Computed values

With PW91, we obtain for Mn6IrFeN2 [Fm-3m] a calculated band gap of 0.00 eV.